Simulation summary

Calculations on orthorhombic Ni<sub>6</sub>Al<sub>5</sub>Ge (#65) with PBEsol+DMFT yield a largest lasting magnetic moment of any d shell in the paramagnetic regime of 0.034 μ_B, a max. instantaneous d moment of 0.932 μ_B and an effective mass enhancement of 1.147.
Calculations on hexagonal Ba<sub>2</sub>AuNiSb<sub>2</sub> (#187) with PBEsol+DMFT yield a largest lasting magnetic moment of any d shell in the paramagnetic regime of 0.554 μ_B, a max. instantaneous d moment of 0.993 μ_B and an effective mass enhancement of 2.869.
Calculations on SrBiFeZrO6 (R3) with PBEsol+DMFT (remark: not the ground state) yield a largest lasting magnetic moment of any d shell in the paramagnetic regime of 4.713 μ_B and a max. instantaneous d moment of 4.740 μ_B.
Calculations on orthorhombic RbNaMnF<sub>5</sub> (#47) with PBEsol+DMFT yield a largest lasting magnetic moment of any d shell in the paramagnetic regime of 3.910 μ_B and a max. instantaneous d moment of 3.961 μ_B.
With PBEsol+DMFT, we obtain for trigonal CaRh<sub>2</sub>O<sub>6</sub> (#162) a largest lasting magnetic moment of any d shell in the paramagnetic regime of 0.543 μ_B, a max. instantaneous d moment of 1.568 μ_B and an effective mass enhancement of 1.390.
With PBEsol+DMFT, we obtain for cubic PbTi<sub>2</sub>ZrO<sub>6</sub> (#225) (at 8 GPa) a largest lasting magnetic moment of any d shell in the paramagnetic regime of 0.041 μ_B, a max. instantaneous d moment of 1.178 μ_B and an effective mass enhancement of 1.016.
Calculations on orthorhombic SrMn<sub>2</sub>N<sub>3</sub> (#63) (-2.25% biaxial strain in the (010) plane, other dimensions held) with PBEsol+DMFT yield a largest lasting magnetic moment of any d shell in the paramagnetic regime of 0.594 μ_B, a max. instantaneous d moment of 1.982 μ_B and an effective mass enhancement of 1.651.
With PBEsol+DMFT, we obtain for Mn4FePtNi4 (P4mm) (-0.8% biaxial strain in the (001) plane) a largest lasting magnetic moment of any d shell in the paramagnetic regime of 3.558 μ_B and a max. instantaneous d moment of 3.710 μ_B.
Calculations on hexagonal Y<sub>3</sub>Ni<sub>2</sub>Au<sub>3</sub> (#189) with PBEsol+DMFT yield a largest lasting magnetic moment of any d shell in the paramagnetic regime of 0.023 μ_B, a max. instantaneous d moment of 0.975 μ_B and an effective mass enhancement of 1.067.
Calculations on rhombohedral Ir<sub>2</sub>Co<sub>5</sub> (#166) (+2.25% biaxial strain in the (0001) plane) with PBEsol+DMFT yield a largest lasting magnetic moment of any d shell in the paramagnetic regime of 0.907 μ_B, a max. instantaneous d moment of 1.661 μ_B and an effective mass enhancement of 2.130.
Calculations on tetragonal FeRu<sub>4</sub>In<sub>5</sub> (#123) with PBEsol+DMFT yield a largest lasting magnetic moment of any d shell in the paramagnetic regime of 2.098 μ_B and a max. instantaneous d moment of 2.453 μ_B.
With PBEsol+DMFT, we obtain for rhombohedral Fe<sub>2</sub>Rh<sub>2</sub>Pd<sub>3</sub> (#160) a largest lasting magnetic moment of any d shell in the paramagnetic regime of 2.697 μ_B and a max. instantaneous d moment of 2.909 μ_B.
Calculations on tetragonal NiZn<sub>3</sub> (#139) with PBEsol+DMFT yield a largest lasting magnetic moment of any d shell in the paramagnetic regime of 0.037 μ_B, a max. instantaneous d moment of 0.872 μ_B and an effective mass enhancement of 1.112.
Calculations on Co9ZnGa2 (P4/mmm) (-1.5% biaxial strain in the (001) plane) with PBEsol+DMFT yield a largest lasting magnetic moment of any d shell in the paramagnetic regime of 0.788 μ_B, a max. instantaneous d moment of 1.567 μ_B and an effective mass enhancement of 2.364.
With PBEsol+DMFT, we obtain for Ni8N (Fm-3m) (+1% uniaxial strain along [001]) a largest lasting magnetic moment of any d shell in the paramagnetic regime of 0.564 μ_B, a max. instantaneous d moment of 1.060 μ_B and an effective mass enhancement of 2.418.
With PBEsol+DMFT, we obtain for orthorhombic FeCo<sub>2</sub>Rh (#25) (remark: not the ground state) a largest lasting magnetic moment of any d shell in the paramagnetic regime of 1.772 μ_B, a max. instantaneous d moment of 2.398 μ_B and an effective mass enhancement of 2.592.
With PBEsol+DMFT, we obtain for orthorhombic Y<sub>4</sub>Co<sub>3</sub>Zn (#25) (+1% biaxial strain in the (010) plane) a largest lasting magnetic moment of any d shell in the paramagnetic regime of 0.354 μ_B, a max. instantaneous d moment of 1.467 μ_B and an effective mass enhancement of 1.341.
With PBEsol+DMFT, we obtain for Sc3Rh2Pt (P4/mmm) (-3% biaxial strain in the (001) plane) a largest lasting magnetic moment of any d shell in the paramagnetic regime of 0.000 μ_B, a max. instantaneous d moment of 1.171 μ_B and an effective mass enhancement of 1.027.
Calculations on trigonal HfMoSi<sub>3</sub>C<sub>5</sub> (#156) with PBEsol+DMFT yield a largest lasting magnetic moment of any d shell in the paramagnetic regime of 0.244 μ_B, a max. instantaneous d moment of 1.739 μ_B and an effective mass enhancement of 1.172.
Calculations on Mo2IrPt5 (Amm2) with PBEsol+DMFT yield a largest lasting magnetic moment of any d shell in the paramagnetic regime of 0.214 μ_B, a max. instantaneous d moment of 1.792 μ_B and an effective mass enhancement of 1.069.
Calculations on tetragonal Co<sub>5</sub>PtNi<sub>2</sub> (#139) with PBEsol+DMFT yield a largest lasting magnetic moment of any d shell in the paramagnetic regime of 0.994 μ_B, a max. instantaneous d moment of 1.681 μ_B and an effective mass enhancement of 2.448.
With PBEsol+DMFT, we obtain for hexagonal Mo<sub>3</sub>InO<sub>9</sub> (#183) (+3.6% uniaxial strain along [0001], other dimensions held) a largest lasting magnetic moment of any d shell in the paramagnetic regime of 0.292 μ_B, a max. instantaneous d moment of 1.576 μ_B and an effective mass enhancement of 1.388.
Calculations on tetragonal Fe<sub>5</sub>CoRh<sub>2</sub> (#131) with PBEsol+DMFT yield a largest lasting magnetic moment of any d shell in the paramagnetic regime of 2.472 μ_B and a max. instantaneous d moment of 2.727 μ_B.
With PBEsol+DMFT, we obtain for TiCr2 (Fd-3m) (-2.4% uniaxial strain along [111]) a largest lasting magnetic moment of any d shell in the paramagnetic regime of 0.141 μ_B, a max. instantaneous d moment of 1.984 μ_B and an effective mass enhancement of 1.220.